crystal  space group  system  functional  remark  result
Mg5Sc3  I4/mmm  neutral Sc vacancy (V(Sc)) (14-fold site), 32-atom cell  OFR2  -  density of states N(E) averaged over approximately E_F ± 0.4 eV 0.844 states/eV per atom
rock salt scandium arsenide (001) surface  Fm-3m  10.8 Å film  SOGGA  -  density of states N(E) averaged over approximately E_F ± 0.2 eV 0.143 states/eV per atom
SrCuPtGe2 (100) surface  I-4m2  6.4 Å film  r2SCAN+SOC  -  work function φ 3.7 eV
Ti2Ir13Rh  P4_2/mcm  middle pair  r²SCAN  -  shortest Rh–Rh distance 3.843 angstrom
V3Te2  I4/mmm  free-standing 2D crystal, 1 layer  r2SCAN+D3(BJ)  -  formation enthalpy -0.1 eV atom⁻¹
Ga7P3As3Sb  R3m  In replacing Ga (In(Ga)) (site 5 of 7), 1 in 21  DFT-LDA  doubtful: it includes the strain energy of another functional's geometry  substitution energy 0.3 eV
Zr4GeC2As  -  (11-20) film, about 8 Å thick  optB88-vdW  -  work function φ 3.8 eV
L12 FePd3  Pm-3m  Au substituting for Pd, 1 in 24  HSE12  doubtful  total spin moment per cell 36.25 μB
hexagonal dichromium nitride  -  As replacing N (As(N)) (site 1 of 2), 11.1% As  GGA-PBEsol  -  density of states N(E) averaged over approximately E_F ± 0.4 eV 0.996 states/eV per atom
4Hc-TaSe2  P63mc  Ag substituting for Ta (site 1 of 2), 1 in 12  optB88-vdW  -  density of states N(E) averaged over approximately E_F ± 0.4 eV 0.675 states/eV per atom
B3PAsSb (010) surface  Cm  3.4 Å film  HSE06+BSE  -  E_b (lowest direct exciton) 0.753 eV; first bright exciton energy E_X 1.659 eV
PtPd5  P-6m2  Cd replacing Pd (Cd(Pd)) (site 2 of 3), 1 in 45  r²SCAN  -  cell length a 2.740 angstrom; unit-cell parameter c 13.94 angstrom; mean distance between the dopant and its 12 nearest neighbours 2.791 angstrom; change in cell volume per atom 0.406 %
W2RuPt (100) surface  I4/mmm  5.8 Å film  DFT-LDA  -  density of states N(E) averaged over approximately E_F ± 0.2 eV 1.104 states/eV per atom
CrFe2GaC  P4/mmm  neutral Fe-on-Cr antisite defect (Fe(Cr)), 30-atom cell, from the pure elements  PET-OMat-S (machine-learned potential)  -  formation enthalpy 0.0 eV
Hf2Pt2AlSb  Fdd2  -  LAK  -  computed largest spacing between adjacent energy levels near the Fermi level 1.286 eV; computed energy separation between the highest filled and lowest empty states 1.286 eV
Au5Zn4Al  P4/mmm  (110) surface, 6.7 Å film  HSE  -  work function φ 4.7 eV